{"compound": "KYCdSe3", "space_group": "Cmcm", "method": "r2SCAN+rVV10", "mean K Bader volume [Å^3]": 22.0, "mean Y Bader volume [Å^3]": 15.3, "mean Cd Bader volume [Å^3]": 19.9, "mean Se Bader volume [Å^3]": 37.4}